Simulation summary

Task: estimate the ωB97X-D3(BJ) result for gaseous AsFCl (name: chlorofluoroarsenic).
Answer: harmonic wave number ν̃ of vibration 1 of 3 in order of increasing energy 221 cm^-1, harmonic wave number ν̃ of vibration 2 of 3 in order of increasing energy 439 cm^-1 and harmonic wave number ν̃ of vibration 3 of 3 in order of increasing energy 697 cm^-1

Task: estimate the rev-vdW-DF2 result for the band of the bend of OH bonded to two Hf (the lower in wavenumber of 2 such; 2 modes per cell) at the reacting site before the step O-H* + HfCl4 → O-HfCl3* + HCl on hydroxylated monoclinic HfO$_2$($\bar{1}$11) with terminal and bridging OH densities of 2.3 and 2.3 nm⁻² respectively (cell area 1.3 nm²) (remark: such values missed their lab check in r2SCAN+rVV10).
Answer: harmonic freq. (intensity-weighted avg.) 939 cm^-1

Task: estimate the rev-vdW-DF2 result for the band of the bend of SiH bonded to three Si (2 modes per cell) at the reacting site after the step SiH3Cl(g) → SiH2Cl* + H* (at the two atoms of one dimer (bare Si and bare Si)) on clean Si(001)-2×1 (2.4 nm² cell) (remark: the product may have lower forms).
Answer: harmonic freq. (intensity-weighted avg.) 592 cm^-1

Task: estimate the r2SCAN+rVV10 result for the band of the antisymmetric deformation of CH3 bonded to In (4 modes per cell) at the reacting site after the step O-H* + InMe3 → O-InMe2* + CH4 on hydroxylated α-cristobalite SiO$_2$(101) (single silanols, 4.9 OH/nm²) (cell area 1.6 nm²) (remark: such values missed their lab check in r2SCAN+rVV10; the product may have lower forms).
Answer: harmonic freq. (intensity-weighted avg.) 1443 cm^-1 and harmonic frequency with H replaced by D 1044 cm^-1

Task: estimate the PBEsol result for the band of the symmetric C-H stretch of CH3 bonded to N (mixed with the C-H stretch of CH2 bonded to C and N; one mode per cell) at the reacting site after the step N-H* + Hf(NEtMe)4 → N-Hf(NEtMe)3* + HNEtMe on β-Si3N4(0001) with 6.0 NH2 and 6.0 NH per nm² (1.5 nm² cell) (remark: such values missed their lab check in r2SCAN+rVV10; the product may have lower forms).
Answer: harmonic frequency 2845 cm^-1

Q: What does RPBE at r2SCAN's lattice give for the Al$_\text{In}$-H$_\text{i}$ complex in cubic indium(III) oxide (charge +1, C1 symmetry, local vibrational mode: the 3rd highest of 4, a bend or wag of H across its bond to O)?
A: The harmonic vibrational frequency is 817 cm^-1.

Task: estimate the ωB97X-D3(BJ) result for gaseous MnI3 (name: manganese triiodide).
Answer: harmonic wave number ν̃ of vibration 1 of 6 in order of increasing energy 36 cm^-1, harmonic wave number ν̃ of vibration 2 of 6 in order of increasing energy 57 cm^-1, harmonic wave number ν̃ of vibration 3 of 6 in order of increasing energy 84 cm^-1, harmonic wave number ν̃ of vibration 4 of 6 in order of increasing energy 149 cm^-1, harmonic wave number ν̃ of vibration 5 of 6 in order of increasing energy 182 cm^-1 and harmonic wave number ν̃ of vibration 6 of 6 in order of increasing energy 327 cm^-1

Q: What does ωB97X-D3(BJ) give for gaseous NbO2⁻ (singlet, anion of: niobium dioxide)?
A: The harmonic wave number ν̃ of vibration 1 of 3 in order of increasing energy is 317 cm^-1, the harmonic wave number ν̃ of vibration 2 of 3 in order of increasing energy is 933 cm^-1 and the harmonic wave number ν̃ of vibration 3 of 3 in order of increasing energy is 987 cm^-1.

Task: estimate the ωB97X-D3(BJ) result for gaseous SOCl2⁻ (doublet, anion of: thionyl chloride).
Answer: harmonic wave number ν̃ of vibration 1 of 6 in order of increasing energy 118 cm^-1, harmonic wave number ν̃ of vibration 2 of 6 in order of increasing energy 138 cm^-1, harmonic wave number ν̃ of vibration 3 of 6 in order of increasing energy 179 cm^-1, harmonic wave number ν̃ of vibration 4 of 6 in order of increasing energy 235 cm^-1, harmonic wave number ν̃ of vibration 5 of 6 in order of increasing energy 358 cm^-1 and harmonic wave number ν̃ of vibration 6 of 6 in order of increasing energy 1216 cm^-1

Q: What does rev-vdW-DF2 give for the band of the Al-F stretch of F bonded to Al (the lower in wavenumber of 2 such; 2 modes per cell) on amorphous Al2O3 with 7.2 F per nm² (1.1 nm² cell) (remark: such values missed their lab check in r2SCAN+rVV10; one small patch, and a learned potential made the glass)?
A: The harmonic freq. (intensity-weighted avg.) is 822 cm^-1.

Task: estimate the ωB97X-D3(BJ) result for gaseous NHF⁺ (singlet, cation of: fluorohydridonitrogen) (remark: a ground state's spin is unsure).
Answer: harmonic wave number ν̃ of vibration 1 of 3 in order of increasing energy 1344 cm^-1, harmonic wave number ν̃ of vibration 2 of 3 in order of increasing energy 1485 cm^-1 and harmonic wave number ν̃ of vibration 3 of 3 in order of increasing energy 3081 cm^-1

Q: What does HSE06 at r2SCAN's lattice give for N on O's site next to N on O's site in Si2N2O (space group Cmc21) (charge +2, C1 but nearly Cs symmetry, local vibrational mode: the 2nd highest of 2, in a phonon gap) (remark: its lab check passed, but had no case like this)?
A: The harmonic vibrational frequency is 855 cm^-1.

Task: estimate the HSE06 at r2SCAN's lattice result for Si on Ga's site next to interstitial H in beta-Ga2O3 (space group C2/m) (charge 0, at a 4-fold site of Ga, C1 symmetry, local vibrational mode: the highest of 5, mainly a stretch of Si-H) (remark: rough, as the stretch pulls hard on its neighbours).
Answer: harmonic vibrational frequency 1917 cm^-1

Task: estimate the PBEsol result for the band of the bend of SiH bonded to two Ge (mixed with the bend of H bonded to two Si; the lower in wavenumber of 2 such; one mode per cell) at the reacting site after the step Cl* + H* → HCl(g) (with both atoms from the first of two neighbouring top atoms that aren't dimerised (SiH-Cl and SiH-H); each site atom also has an outer H) on otherwise H-covered Ge(001)-2×1, with its top layer of Si (2.6 nm² cell) (remark: the product may have lower forms).
Answer: harmonic frequency 385 cm^-1

Q: What does r2SCAN give for the Y$_\text{Zr}$-H$_\text{i}$ complex in monoclinic zirconium dioxide (charge 0, C1 symmetry, local vibrational mode: the highest of 2, mainly a stretch of O-H)?
A: The harmonic vibrational frequency is 3547 cm^-1, the harmonic frequency with the defect's H replaced by D is 2578 cm^-1 and the harmonic frequency ω with an O atom 0.97 Å away from the defect's H labeled as ¹⁸O instead of ¹⁶O is 3536 cm^-1.

Q: What does r2SCAN give for the N$_\text{O}$-H$_\text{i}$ complex in ZnO (zinc(II) oxide) (charge 0, Cs symmetry, local vibrational mode: the highest of 3, mainly a stretch of N-H)?
A: The harmonic vibrational frequency is 3300 cm^-1, the harmonic frequency with the defect's H replaced by D is 2412 cm^-1 and the harmonic vibrational frequency with the defect's ¹⁴N replaced by ¹⁵N is 3293 cm^-1.

Q: What does r2SCAN+rVV10 give for the band of the Al-Cl stretch of Cl bonded to Al (one mode per cell) at the reacting site after the step HfCl4 → HfCl3* + Cl* on clean Al(111) (cell area 1.1 nm²) (remark: such values missed their lab check in r2SCAN+rVV10; the product may have lower forms)?
A: The harmonic frequency is 431 cm^-1.

Task: estimate the PBEsol at r2SCAN's lattice result for the Ga$_\text{Si}$-O$_\text{i}$ complex in 4H-silicon carbide (space group P6$_3$mc) (4H polytype, charge +1, Cs symmetry, local vibrational mode: the 2nd highest of 3, mostly of atoms other than the defect's O) (remark: may lie within the host's longitudinal optical band).
Answer: harmonic vibrational frequency 966 cm^-1

Task: estimate the r2SCAN+rVV10 result for the band of the symmetric Mo-F stretch of F bonded to three Mo (one mode per cell) at the reacting site before the step F* + H* → HF (earlier: HF dissociates at a bond to H) on clean Mo(110) (cell area 1.1 nm²) (remark: such values missed their lab check in r2SCAN+rVV10).
Answer: harmonic frequency 412 cm^-1 and harmonic frequency with H replaced by D 412 cm^-1

Task: estimate the rev-vdW-DF2 result for the band of the Ge-H stretch of GeH bonded to two Ge and Si (one mode per cell) on hydrogen-covered (100) face of Si$_{0.5}$Ge$_{0.5}$ (2×1 phase, one H bound to each dimer atom) (cell area 1.2 nm²) (remark: one random arrangement of the alloy).
Answer: harmonic frequency 1969 cm^-1